{"formula": "trigonal VHf6As2", "sg": "P31m", "case": "Zr-on-Hf substitution (12-fold site), 1/18 substitution", "xc": "OFR2", "density of states within about 0.4 eV of the Fermi level [states/eV per atom]": 0.767}
{"formula": "rhombohedral neptunyl(VI) fluoride", "sg": "R-3m", "xc": "rev-vdW-DF2+SOC", "net magnetic moment [μB/atom]": 0.15}